First-principles data

Mg3PtPd2Zn3 (P-62m), Cd substituting for Zn, 1 in 9
functional: HSE12
DOS near E_F (about ±0.4 eV): 0.271 states/eV per atom

PtTe2 (P-3m1), S substituting for Te, 1 in 18
functional: r2SCAN
DOS near E_F (about ±0.4 eV): 0.354 states/eV per atom

Hf4GeC2Bi (P-6m2)
functional: r2SCAN+D3(BJ)-ATM+SOC
DOS near E_F (about ±0.4 eV): 0.407 states/eV per atom

TiRh3 (Pm-3m), Sb substituting for Rh, 1 in 24
functional: PBEsol
DOS near E_F (about ±0.4 eV): 0.777 states/eV per atom

RhIrW2 (I4/mmm), neutral antisite W on the Rh sublattice, periodic cell with 32 atoms
functional: PBEsol
DOS near E_F (about ±0.4 eV): 0.565 states/eV per atom

PtLaSi2 (Cmcm)
functional: HSE06
DOS near E_F (about ±0.4 eV): 0.299 states/eV per atom

ZnPd14Sc (P4/mmm), neutral B in an interstitial position, periodic cell with 32 atoms
functional: r2SCAN
DOS near E_F (about ±0.4 eV): 0.884 states/eV per atom

Ni2Au3CuSn6 (P-3m1), neutral Sn vacancy (site 1 of 3), 36-atom cell
functional: HSE06
DOS near E_F (about ±0.4 eV): 0.330 states/eV per atom

Sn3Pd12Ca (P4/mmm)
functional: LDA
DOS near E_F (about ±0.4 eV): 0.569 states/eV per atom

L12 Pt3V
functional: SCAN+rVV10
DOS near E_F (about ±0.4 eV): 0.802 states/eV per atom
spin polarization near the Fermi level: 51.64 %
largest single-site spin moment (m_max): 1.655 Bohr magnetons
measured: Pt3V (phase not stated): ordered moment = 1 μB (for V, 1.7 K, atomically ordered)

Ga3Zr2Mg3 (Pmmm)
functional: r2SCAN-L
DOS near E_F (about ±0.4 eV): 0.349 states/eV per atom

AgHf3 (Pm-3n)
functional: r2SCAN
DOS near E_F (about ±0.4 eV): 1.004 states/eV per atom

D019 Co3Mo (P6_3/mmc), Sn substituting for Co, 1-in-18 replacement
functional: PBEsol
DOS near E_F (about ±0.4 eV): 1.006 states/eV per atom
cell spin magnetic moment: 0.000 Bohr magnetons
largest single-site spin moment (m_max): 0.000 Bohr magnetons

Hf2ZrS4Te2 (P-3m1)
functional: HSE06+D3(BJ)
DOS near E_F (about ±0.4 eV): 0.144 states/eV per atom

Ni2Rh5Ru (I4/mmm), Os substituting for Ru, 1-in-4 replacement
functional: PBEsol
DOS near E_F (about ±0.4 eV): 1.507 states/eV per atom
spin polarization near the Fermi level: -1.55 %
cell spin magnetic moment: 11.64 Bohr magnetons
largest single-site spin moment (m_max): 0.640 Bohr magnetons

CrRu3 (Imm2), neutral Cr vacancy, 36-atom cell
functional: PBEsol
DOS near E_F (about ±0.4 eV): 0.963 states/eV per atom